First-principles data

Q: What does r²SCAN give for the (010) surface of Mg2Au3Cu (Cmmm) (20.2 Å film)?
A: The WF is 4.29 eV.

Q: What does r²SCAN give for the (100) Cs2PdTe2 surface (Immm) (6.1 Å slab) (remark: doubtful)?
A: The WF is 2.74 eV.

Q: What does LDA give for the (101) surface of CoGe2 (I4/mcm) (9.4 Å film)?
A: The WF is 4.84 eV.

Task: estimate the PBEsol result for the (110) Ni4PdSc5 surface (P4/mmm) (4.5 Å slab).
Answer: WF 3.31 eV

Q: What does r²SCAN give for the (001) surface of Ca3RhCu (Pmmn) (12.9 Å film)?
A: The WF is 3.23 eV.

Q: What does HSE06 give for the (10-11) NTi2 surface (P-31m) (9.7 Å slab)?
A: The WF is 2.89 eV.

Q: What does r²SCAN give for the (001) CoPt2 surface (Cmcm) (5.7 Å slab)?
A: The WF is 5.26 eV.

Q: What does optPBE-vdW give for the (010) AgAl6Cu2Ni surface (Cm) (8.2 Å slab)?
A: The WF is 4.72 eV.

Task: estimate the PBEsol result for the (110) CuTa2W surface (P4/mmm) (11.5 Å slab).
Answer: WF 4.89 eV

Task: estimate the HSE12s result for the (11-20) surface of IrRh2Ni2Al5 (R3m) (6.2 Å film).
Answer: WF 4.92 eV

Q: What does HSE06 give for the (100) La3NiPt3 surface (Imm2) (4.0 Å slab)?
A: The WF is 2.85 eV.

Q: What does PBEsol give for the (010) AsBi3Se3 surface (P21/m) (6.3 Å slab)?
A: The WF is 4.68 eV.

Q: What does vdW-DF give for the (100) surface of NbRuAu (Cmcm) (6.1 Å film)?
A: The WF is 3.93 eV.

Task: estimate the vdW-DF-cx result for the (100) CuNb2 surface (P4/nmm) (8.1 Å slab).
Answer: WF 3.26 eV

Q: What does HSE06 give for the (110) Ru3Si2V surface (P4/mmm) (6.2 Å slab) (remark: doubtful)?
A: The WF is 4.68 eV.

Q: What does r2SCAN+SOC give for the (11-20) ordered NbW0.5Mo0.5C2 surface (P3m1) (7.4 Å slab)?
A: The WF is 4.02 eV.